First-principles data

According to r²SCAN+U, LiCo2O4 (Imma) has a volume per atom of 9.1 Å3/atom. According to HSE06, PtAlO2 (R-3m, #166) has a volume per atom of 10.3 Å3/atom. According to r²SCAN+rVV10, Y2TlC (P63/mmc) has a volume per atom of 22.7 Å3/atom. At the r2SCAN level, Li2PtNbO2 (P-6m2) shows a volume per atom of 11.1 Å3/atom. According to HSE06, Mg2H2Te (P-3m1) has a volume per atom of 16.8 Å3/atom. At the PBEsol level, Cs4Pb4Cl3F9 (P4mm, #99) shows a volume per atom of 26.0 Å3/atom. According to HSE06+D3, YMgCCl (P-3m1) has a volume per atom of 17.8 Å3/atom. At the r²SCAN+rVV10 level, ordered Cs2Ni3Sb1.5As1.5 (P-6m2, #187) shows a volume per atom of 26.6 Å3/atom. According to r2SCAN, Li2NBr (C2/m, #12) has a volume per atom of 17.2 Å3/atom. According to r²SCAN+rVV10, ordered Ta0.5Nb2.5Te2 (P4mm, #99) has a volume per atom of 22.6 Å3/atom. According to PBE, Li3NiCu2Al3 (P-62m, #189) has a volume per atom of 13.7 Å3/atom. At the r²SCAN+rVV10 level, PbYCuS3 (Cmcm, #63) shows a volume per atom of 21.3 Å3/atom.